Simulation summary

| Formula | Case | Theory | Remark | Result |
|---|---|---|---|---|
| SiF₃N(CH₃)₂* → SiF₂N(CH₃)₂* + F* on the Si-terminated (101̄1) surface of hexagonal MoSi₂ | - | harmonic transition-state theory on rev-vdW-DF2 | this method missed its lab check on barriers | log10(kf/s⁻¹) at 200 °C 0.4; log10(kf/s⁻¹) at 300 °C 2.2; log10(kf/s⁻¹) at 400 °C 3.4; log₁₀(k_−1/s⁻¹), reverse step, per site with θ = 1 for each reacting adsorbate, T = 300 °C -1.7; log10 of the reactive sticking coefficient at 300 °C -10.7 |
| wurtzite gallium(III) nitride | Ga_N defect, spin-polarized, total moment 2 μB at charge state +2 and 3 μB at charge state +1 | DD-r2SCAN | such values missed their lab check | spectral width of the emission at T = 0 K (e⁻ capture, initial q = +2) 0.42 eV |
| amorphous SiO2 with one OH group to six Si (modelled as Si36O75H6) | reaction Si-O + HCl → Si-Cl + H-O of one molecule with one Si-O bond, at one 1.59 Å bond picked as typical, with the attacked Si bonded to 4 O, and the leaving O to 2 Si at an angle of 172° to the bond | r2SCAN on r2SCAN+rVV10 geometries | the same calculation in r2SCAN+rVV10 missed its lab check on reaction energies; the glass is a bond-switching model; the attacked bond doesn't fully break | ΔE_rxn (vs. free molecule + empty glass, negative = favourable) 1.38 eV |
| Br substituting for Se in free-standing monolayer GaSe | - | HSE | - | lowest-energy charge state for a mid-gap Fermi level 1 e; most positive thermodynamically stable charge 1 e; lowest accessible stable charge state q -1 e |
| SiCl2 adsorbed on Co/Si-terminated CoSi(100) precovered with 10.2 O per nm² | 1.17 nm² cell | rev-vdW-DF2 | the surface itself rearranges; the layer rearranges into a lower form than its reference; the layer has a lower arrangement that the search missed; may include a further rebuilding of the surface | q_Bader(ads) 0.17 e; ΔΦ_ads -0.01 eV; highest harmonic vibrational frequency of the adsorbate 522 cm-1 |
| anatase TiO₂:In (2 In replacing Ti, 1 O vacancy, 24-formula-unit cell) | lowest-energy atomic arrangement found, Pmm2 after optimization at zero stress, referred to ideal anatase axes a ≤ b | PBEsol on r2SCAN+rVV10 geometries | not checked against measurements | average a-axis dynamical effective charge of titanium 6.41 e; bb component of the Born effective charge tensor averaged over Ti sites 6.11 e; ⟨Z*cc⟩ of Ti 5.54 e; average a-axis dynamical effective charge of indium 3.86 e; bb component of the Born effective charge tensor averaged over In sites 3.29 e; ⟨Z*cc⟩ of In 4.02 e |
| gaseous acetylacetone (enol) (Hacac) | C atom (bonded to H and 2 C), gas phase, single molecule | PBEsol ΔSCF on r2SCAN+rVV10 geometries | - | C 1s binding energy (referenced to the vacuum level, calibrated to one measured line) 290.24 eV; C 1s CLS relative to C coordinated to 4 H in an isolated CH₄ molecule -0.60 eV |
| reaction FeCl₂(CO)(g) → FeCl(CO)(g) + Cl(g) | - | r2SCAN-D4//ωB97X-D3(BJ) | not checked against measurements | bond dissociation energy at 0 K 3.36 eV |
| an adlayer of tmeda on Co/Si-terminated CoSi2(110) | 1.62 nm² cell, tmeda: tetramethylethylenediamine | RPBE//rev-vdW-DF2 | not checked against measurements | average E_ads at 0.6 adsorbates/nm², negative for exothermic adsorption 0.14 eV; average E_ads at 1.2 adsorbates/nm², negative for exothermic adsorption 0.37 eV; average E_ads at 1.9 adsorbates/nm², negative for exothermic adsorption 0.44 eV; average E_ads at 2.5 adsorbates/nm², negative for exothermic adsorption 0.35 eV |
| monoclinic hafnium dioxide | Auᵢ defect, charge +2, spin 1/2, about Ci symmetry, nucleus: O with 1 Au at 2.10 Å and 3 Hf at 2.18 to 2.21 Å, 2.1 Å from the atom with the most spin, mean of 2 alike | HSE | this charge is never the stable one | ¹⁷O hyperfine coupling (Axx + Ayy + Azz)/3 -50.5 MHz; ¹⁷O anisotropic HFCC A_aniso (A∥ = A_iso + 2A_aniso) -24.3 MHz; quadrupolar coupling constant χ of oxygen-17 -5.17 MHz; quadrupole asymmetry parameter 0.56; atomic spin population (Voronoi partitioning) 0.139 electrons; atomic s spin population ρs (PAW sphere) 0.007 electrons |
| Mg₂Ni₃Si Laves phase | - | LAK | not checked against measurements | ρ₀λ product along a (constant mean free path approximation) 27.5 ×10⁻¹⁶ Ω m²; resistivity–mean free path product for transport along c, constant-λ approximation 8.75 ×10⁻¹⁶ Ω m²; product of bulk resistivity and electron mean free path, averaged over current directions, with constant mean free path 16.0 ×10⁻¹⁶ Ω m² |
| Bi_4 on monolayer h-BN | most favorable adsorption geometry found, cluster unreacted with the surface | HSE06+D3(BJ)//r2SCAN+rVV10 | the same calculation in r2SCAN+rVV10 missed its lab check | island binding energy per atom with respect to well-separated adatoms (> 0 if bound) 1.98 eV; cohesive energy per atom of the adsorbed cluster, including its bonding to the surface, vs. free atoms (positive = bound) 2.25 eV; energy cost of dividing into two surface-bound clusters with 2 and 2 atoms 3.31 eV |
| tetragonal rutile stannic oxide | Naᵢ defect | HSE | a lower state may be missing; this method missed its lab check | highest stable defect charge state 1 e; lower end of the stable charge-state range 0.00 e |
| V_O defect in amorphous Ga-Zn oxide, Ga/Zn = 1/2 | sample #2 (156 atoms), Fermi level at the CBM, relative to ½O₂ | HSE06 (relaxed in HSE06) | a learned potential made the glass; not checked against measurements; corrected for the glass's own relaxation | ΔEf of the most stable configuration among the sites, q = 0 2.98 eV |
| [Al(C₂F₃O₂)(H₂O)₅]²⁺ in aqueous solution | octahedral, singlet, ligand bound by 1 carboxyl O; ligand, in any protonation state: trifluoroacetate | B3LYP-D4/C-PCM with no outer waters | - | d(Al–O_carboxyl) 1.867 Å; shortest bond distance between aluminum and an aqua ligand 1.895 Å; greatest aluminum–oxygen bond length to an aqua ligand 1.924 Å |
| cubic diamond (carbon) | Ti_C defect, charge -1, spin 1/2, about D2d symmetry, nucleus: C with 4 C at 1.54 to 1.56 Å, 2.96 Å from the atom with the most spin, mean of 4 alike | DD-PBE0 on HSE06 geometries | - | ¹³C isotropic hyperfine parameter a_iso -1.46 MHz; axial component b of the carbon-13 hyperfine tensor (A∥ = a + 2b) 0.57 MHz; atomic spin population (Voronoi partitioning) 0.000 electrons |